Crystal  Space group  System  Theory  Remark  Result
hexagonal CSi  #186  B_Si at a single Shockley stacking fault (1SSF) of type (4,2) on (0001), 6H polytype, Zhdanov symbol read towards the Si-terminated face, charge state q = -1  HSE06 on r2SCAN geometries  not checked against measurements  dopant segregation energy at the site closest to the fault plane, taken from the side of the polar fault with the lower dopant energy, negative values meaning segregation is favored -0.017 eV; minimum segregation energy over sites near the planar fault, for the side of the polar fault on which the defect has the lower energy, negative if bound to the fault -0.043 eV
Ru  Fm-3m  Sn on Ru's site at the intrinsic stacking fault on (111)  RPBE on rescaled r2SCAN geometries (VASP)  not checked against measurements; the reference site may not be converged  E<sub>seg</sub> at the site nearest the fault plane, negative for binding 0.734 eV; E<sub>seg</sub> at the most stable site near the fault, negative for binding -0.069 eV